3C-SiC, Mg interstitial, charge state +2
functional: DFT-PBEsol
onsite force constant Φii of the magnesium atom along any direction: 28.9 eV/Å²

cubic BAs [F4̄3m, #216], substitutional Mg on the B site, charge state -1
functional: DFT (r2SCAN)
onsite force constant Φii of the magnesium atom along any direction: 14.4 eV/Å²

c-BN, substitutional Mg on the B site, charge state -1
functional: DFT-PBEsol
onsite force constant Φii of the magnesium atom along any direction: 29.5 eV/Å²

bromellite (BeO), substitutional Mg on the Be site, uncharged
functional: DFT-PBEsol
Mg self-force constant along the softest principal axis: 19.0 eV/Å²
on-site force constant of Mg along the intermediate principal axis: 22.3 eV/Å²
maximum principal value of the onsite force-constant tensor Φii of the magnesium atom: 22.3 eV/Å²

bixbyite In₂O₃, Mg interstitial, charge state +2
functional: DFT (r2SCAN)
Mg self-force constant along the softest principal axis: 10.3 eV/Å²
on-site force constant of Mg along the intermediate principal axis: 10.3 eV/Å²
maximum principal value of the onsite force-constant tensor Φii of the magnesium atom: 11.7 eV/Å²

zinc-blende InAs, substitutional Mg on the In site, charge state -1
functional: DFT-PBEsol
remark: the host's gap nearly or wholly closes in this functional
onsite force constant Φii of the magnesium atom along any direction: 5.8 eV/Å²

B4 ZnO, substitutional Mg on the Zn site, uncharged
functional: DFT (r2SCAN)
Mg self-force constant along the softest principal axis: 13.2 eV/Å²
on-site force constant of Mg along the intermediate principal axis: 14.1 eV/Å²
maximum principal value of the onsite force-constant tensor Φii of the magnesium atom: 14.1 eV/Å²

β-Si₃N₄ [P6₃/m, #176], Mg interstitial, charge state +2
functional: DFT-PBEsol
remark: rough, as an atom is too loosely held to be harmonic
Mg self-force constant along the softest principal axis: 1.7 eV/Å²
on-site force constant of Mg along the intermediate principal axis: 6.6 eV/Å²
maximum principal value of the onsite force-constant tensor Φii of the magnesium atom: 6.6 eV/Å²

diamond cubic Si [Fd-3m], Mg on Si's site, charge -2
functional: DFT-PBEsol
onsite force constant Φii of the magnesium atom along any direction: 8.1 eV/Å²

zinc-blende GaAs [F4̄3m, #216], Mg interstitial, charge state +2
functional: hybrid DFT (HSE06)
onsite force constant Φii of the magnesium atom along any direction: 7.2 eV/Å²

diamond-cubic Ge [Fd-3m], interstitial Mg, charge +2
functional: DFT-PBEsol
remark: the host's gap nearly or wholly closes in this functional
onsite force constant Φii of the magnesium atom along any direction: 5.8 eV/Å²

ZnInGaO₄ [R3m, #160], Mg interstitial, ordered structure, +2 charge state
functional: DFT-PBEsol
Mg self-force constant along the softest principal axis: 8.9 eV/Å²
on-site force constant of Mg along the intermediate principal axis: 11.9 eV/Å²
maximum principal value of the onsite force-constant tensor Φii of the magnesium atom: 11.9 eV/Å²